First-principles data

According to r2SCAN, In₄CuN₄ (P-6m2) (remark: the magnetic order is undecided) has a net magnetization of 0.1 μB/atom.

At the r2SCAN+rVV10 level, HgAs (P-3m1) shows a net magnetization of 0.0 μB/atom.

According to r2SCAN+U, SnNiAg₂O₄ (P2/m) has a net magnetization of 0.0 μB/atom.

According to r2SCAN, LuCo2Al3 (P6/mmm) has a net magnetization of 0.0 μB/atom.

According to rev-vdW-DF2, SrO2 (I4/mmm) has a net magnetization of 0.0 μB/atom.

At the r2SCAN+rVV10 level, Na2Mg3F8 (C2/m) shows a net magnetization of 0.0 μB/atom.

According to r2SCAN, CoFe₂ (C2/m) has a net magnetization of 2.5 μB/atom.

At the r2SCAN+rVV10 level, PtLiH (P-6m2) shows a net magnetization of 0.0 μB/atom.

According to r2SCAN, Ta3Al2 (Cmmm) has a net magnetization of 0.0 μB/atom.

At the r2SCAN+rVV10 level, Ta7W2ReSb2 (P-4m2) shows a net magnetization of 0.0 μB/atom.

At the r2SCANh level, Rh₂TiHfLi₂GeSi (R3m) shows a net magnetization of 0.0 μB/atom.

According to r2SCAN, CaTiO3 (R-3) has a net magnetization of 0.0 μB/atom.

At the HSE06+D3 level, In2GaGeS3 (P-3m1) shows a net magnetization of 0.0 μB/atom.

According to r2SCAN+rVV10, PbCuCrS3 (Cmcm) has a net magnetization of 0.5 μB/atom.

According to r2SCAN, WVN₂ (Pbcm) (remark: the magnetic order is undecided) has a net magnetization of 0.0 μB/atom.

According to r2SCAN, Al₆Tl₄Na₄Si₆O₂₄BrF (P2) has a net magnetization of 0.0 μB/atom.